DFT results

* Co3LaPd2 [#65], -2% uniaxial strain along [010]: r²SCAN net magnetic moment μ 0.85 μB per atom
* MnNi2 [C2/m]: PBEsol+SOC (remark: not the ground state) net magnetic moment μ 1.50 μB per atom
* CuP2Sc6 [#189]: HSE06 net magnetic moment μ 0.62 μB per atom
* vanadium disulfide [#166], +1.6% biaxial strain in the (0001) plane, other dimensions held: TM net magnetic moment μ 0.23 μB per atom